DFT results

Task: estimate the r2SCAN result for the (221) face of L12 Ni3Ge.
Answer: γ_surf 2.04 J m-2

Task: estimate the r2SCAN+rVV10 result for the (041) surface of SrCaF4 (Cmc21).
Answer: γ_surf 0.47 J m-2